Computed values

Task: estimate the rVV10 result for the neutral W_Se defect (site 2 of 5) in ordered WSe1.25Te0.75 in #6 (supercell of 24 atoms) (remark: doubtful).
Answer: net spin moment of the cell 0.408 μB and largest spin moment on one atom 0.107 μB

Task: estimate the revPBE result for the B_Sn defect in zincblende tin carbide in #216 (25% B doping) (remark: doubtful).
Answer: net spin moment of the cell 0.000 μB and largest spin moment on one atom 0.000 μB

Q: What does DFT-PBEsol give for the P_S defect (next to 1 Cd and 3 Mg) in ordered Mg0.5Cd0.5S in #156 (1 of 18 replaced)?
A: The net spin moment of the cell is 0.997 μB and the largest spin moment on one atom is 0.232 μB.

Task: estimate the DFT-r2SCAN result for the Ge_In defect in ordered In0.5Ga1.5S3 in #146 (1 of 4 replaced) (remark: doubtful).
Answer: net spin moment of the cell 0.250 μB and largest spin moment on one atom 0.044 μB

Q: What does vdW-DF-cx give for the neutral V_Ti defect in S6 Sn2 Ti1 in #164 (supercell of 36 atoms) (remark: doubtful: the moment doesn't fit the electron count, so bands are partly filled on this k-mesh)?
A: The net spin moment of the cell is 0.617 μB and the largest spin moment on one atom is 0.124 μB.

Q: What does DFT-PBE give for the neutral V_N defect (next to 3 Ge) in Ge5 Hf1 N8 in #82 (supercell of 28 atoms) (remark: doubtful: the moment doesn't fit the electron count, so bands are partly filled on this k-mesh)?
A: The net spin moment of the cell is 0.533 μB and the largest spin moment on one atom is 0.164 μB.

Q: What does DFT (LDA) give for the As_Se defect in ordered WS1.5Se0.5 in #156 (1 of 4 replaced) (remark: doubtful)?
A: The net spin moment of the cell is 0.306 μB and the largest spin moment on one atom is 0.033 μB.

Task: estimate the DFT-PBEsol result for the neutral V_Li defect (site 1 of 2) in Li3 P1 S2 Se2 in #5 (supercell of 32 atoms).
Answer: net spin moment of the cell 1 μB and largest spin moment on one atom 0.171 μB

Q: What does DFT-PBE give for the neutral V_F defect (next to 4 Cs and 2 Rb) in ordered Cs0.75Rb0.25F in #221 (supercell of 32 atoms)?
A: The net spin moment of the cell is 0.926 μB and the largest spin moment on one atom is 0.129 μB.

Q: What does DFT-PBE give for the In_Si defect in Ge1 N2 O1 Si1 in #8 (1 of 6 replaced)?
A: The net spin moment of the cell is 1 μB and the largest spin moment on one atom is 0.163 μB.

Q: What does DFT-PBEsol give for the neutral V_Cl defect (next to 1 Cd and 2 Mg) in a sheet of ordered Mg0.5Cd0.5Cl2 (supercell of 24 atoms)?
A: The net spin moment of the cell is 1 μB and the largest spin moment on one atom is 0.245 μB.

Task: estimate the DFT-PBE result for the Cd_Al defect in Al1 B1 N2 in #8 (12.5% Cd doping).
Answer: net spin moment of the cell 1 μB and largest spin moment on one atom 0.274 μB

Q: What does DFT-PBE give for the neutral V_Al defect in wurtzite aluminum nitride (supercell of 36 atoms)?
A: The net spin moment of the cell is 3 μB and the largest spin moment on one atom is 0.664 μB.

Q: What does DFT (LDA) give for the Nb_Ti defect in BaTiO3 (BTO) in #25 (25% Nb-doped, under -1% (100) epitaxial strain) (remark: doubtful)?
A: The net spin moment of the cell is 0.000 μB and the largest spin moment on one atom is 0.000 μB.

Task: estimate the DFT-PBEsol result for the neutral V_Zr defect (site 1 of 2) in Ge1 O8 Zr3 in #65 (supercell of 24 atoms).
Answer: net spin moment of the cell 4 μB and largest spin moment on one atom 0.836 μB

Q: What does DFT-PBEsol give for Se substituting for Cl in Na3OCl in Pm-3m (1 in 8)?
A: The net spin moment of the cell is 0.999 μB and the largest spin moment on one atom is 0.152 μB.

Q: What does DFT-PBEsol give for the Pb_In defect in wurtzite indium nitride (25% Pb doping) (remark: doubtful)?
A: The net spin moment of the cell is 0.084 μB and the largest spin moment on one atom is 0.034 μB.

Q: What does mBJ give for the I_Se defect (site 2 of 2) in Pd1 Pt1 Se4 in #14 (1 of 16 replaced)?
A: The net spin moment of the cell is 1 μB and the largest spin moment on one atom is 0.419 μB.

Task: estimate the DFT-r2SCAN result for the N_O defect (3-fold site) in ZrGeO4 (zirconium germanate) in #22 (+1.5% biaxial strain in the (110) plane (indexed on the ordered cell), 1 in 20).
Answer: net spin moment of the cell 1 μB and largest spin moment on one atom 0.523 μB

Task: estimate the r²SCAN+rVV10 result for the neutral Zr_V defect in F6 V1 Zr1 in #139 (supercell of 32 atoms).
Answer: net spin moment of the cell 1 μB and largest spin moment on one atom 2.180 μB

Task: estimate the DFT-PBEsol result for a vanadium atom occupying a tungsten lattice site in a sheet of WS2 (tungsten disulfide) (biaxial strain ε∥ = +0.5%, V doping level 14.3%) (remark: doubtful).
Answer: net spin moment of the cell 0.333 μB and largest spin moment on one atom 0.115 μB

Task: estimate the revTPSS result for the neutral V_Sb defect in byströmite (magnesium antimonate) (supercell of 36 atoms).
Answer: net spin moment of the cell 5 μB and largest spin moment on one atom 0.636 μB

Task: estimate the DFT-HSE06 result for the neutral Ga_As defect (next to 1 Al and 3 In) in ordered In0.5Ga0.25Al0.25As in #160 (supercell of 32 atoms) (remark: doubtful).
Answer: net spin moment of the cell 0.495 μB and largest spin moment on one atom 0.093 μB

Q: What does DFT-PBE give for the neutral V_F defect in zhangpeishanite (BaFCl) (supercell of 24 atoms)?
A: The net spin moment of the cell is 1 μB and the largest spin moment on one atom is 0.027 μB.

Task: estimate the r²SCAN+D3(BJ)-ATM result for the P_O defect in NaNbO3 (sodium niobate) in #161 (1 of 18 replaced).
Answer: net spin moment of the cell 1 μB and largest spin moment on one atom 0.423 μB

Task: estimate the WC result for the neutral V_Ga defect (site 1 of 4) in Al1 Ga2 N3 in #156 (supercell of 48 atoms) (remark: doubtful).
Answer: net spin moment of the cell 2.992 μB

Task: estimate the DFT-PBEsol result for a neutral Zn vacancy (site 1 of 3) in CdHgZn3S5 in Cm (30-atom cell) (remark: doubtful: the moment doesn't fit the electron count, so bands are partly filled on this k-mesh).
Answer: net spin moment of the cell 0.805 μB and largest spin moment on one atom 0.079 μB

Q: What does DFT-PBE give for the neutral V_Zn defect in zincite (zinc oxide) (supercell of 36 atoms) (remark: doubtful: the moment doesn't fit the electron count, so bands are partly filled on this k-mesh)?
A: The net spin moment of the cell is 1.828 μB and the largest spin moment on one atom is 0.212 μB.

Q: What does DFT-r2SCAN give for the neutral V_Rh defect in spinel MnRh2O4 (supercell of 28 atoms) (remark: doubtful)?
A: The net spin moment of the cell is 0.001 μB and the largest spin moment on one atom is 4.310 μB.

Task: estimate the DFT-r2SCAN result for a vanadium atom occupying a molybdenum lattice site in spinel sodium molybdate (1 of 8 replaced).
Answer: net spin moment of the cell 1 μB and largest spin moment on one atom 0.220 μB

Task: estimate the optB88-vdW result for the neutral Mg_Ge defect in ordered MgGe0.5Si0.5O3 in #146 (supercell of 40 atoms).
Answer: net spin moment of the cell 1.999 μB and largest spin moment on one atom 0.160 μB

Q: What does PBE+D3 give for the Cl_Se defect (site 1 of 4) in SiSe2 (silicon diselenide) in #14 (6.25% Cl doping)?
A: The net spin moment of the cell is 1 μB and the largest spin moment on one atom is 0.614 μB.